DFT results

compound; symmetry; functional; mean Bader charge on calcium atoms [e]; mean Bader charge on yttrium atoms [e]; mean Bader charge on platinum atoms [e]
Ca2YPt; Amm2, No. 38; r2SCAN; 1.00; 0.52; -2.53